{"compound": "iridium", "space_group": "Fm3̄m", "system": "random distribution of Hf on the Ir sublattice, defect-to-lattice-site ratio 12.0:100", "method": "PBEsol", "closest Hf···Hf contact [angstrom]": 2.80, "minimum Hf–Ir nearest-neighbor distance [angstrom]": 2.61, "closest Ir···Ir contact [angstrom]": 2.63}